Task: estimate the DFT (PBEsol) result for TaNbMoMn [P4mm].
Answer: θD from elastic constants 370.9 K